Computed values

1. Rb<sub>3</sub>NaCr<sub>2</sub>Cl<sub>9</sub> in P-3m1, trigonal: HSE06 size of the largest magnetic moment inside any chromium atomic sphere 3.12 μ_B
2. MoO(AsO<sub>4</sub>) in P4/n, tetragonal: HSE06 size of the largest magnetic moment inside any molybdenum atomic sphere 0.41 μ_B
3. K<sub>2</sub>WF<sub>6</sub> in C2/m, monoclinic: HSE06 size of the largest magnetic moment inside any tungsten atomic sphere 0.91 μ_B
4. Ca<sub>6</sub>MnO<sub>8</sub> in Fm-3m, cubic: HSE06 size of the largest magnetic moment inside any manganese atomic sphere 2.79 μ_B
5. SrIrTeO<sub>6</sub> in P312, trigonal: HSE06 size of the largest magnetic moment inside any iridium atomic sphere 0.49 μ_B, size of the largest magnetic moment inside any oxygen atomic sphere 0.11 μ_B
6. CaMn<sub>3</sub>V<sub>4</sub>O<sub>12</sub> in C2/m, monoclinic: HSE06 size of the largest magnetic moment inside any manganese atomic sphere 3.77 μ_B, size of the largest magnetic moment inside any vanadium atomic sphere 1.43 μ_B
7. Li<sub>2</sub>MnSnO<sub>4</sub> in I-4m2, tetragonal: HSE06 size of the largest magnetic moment inside any manganese atomic sphere 4.18 μ_B
8. MgMnF<sub>6</sub> in R-3, rhombohedral: HSE06 size of the largest magnetic moment inside any manganese atomic sphere 2.52 μ_B
9. CrVO<sub>4</sub> in P2/c, monoclinic: HSE06 size of the largest magnetic moment inside any chromium atomic sphere 2.39 μ_B; vs observed: CrVO4 (CrVO4 type, Cmcm): ordered moment 2.1 μB (for Cr, neutron diffraction)
10. Ag<sub>6</sub>TiF<sub>12</sub> in R-3, rhombohedral: HSE06 size of the largest magnetic moment inside any silver atomic sphere 0.22 μ_B
11. Na<sub>2</sub>YOsO<sub>6</sub> in P2<sub>1</sub>/c, monoclinic: HSE06 size of the largest magnetic moment inside any osmium atomic sphere 0.43 μ_B
12. Cu2MnF8 in I-42m: HSE06 size of the largest magnetic moment inside any manganese atomic sphere 3.69 μ_B, size of the largest magnetic moment inside any copper atomic sphere 1.16 μ_B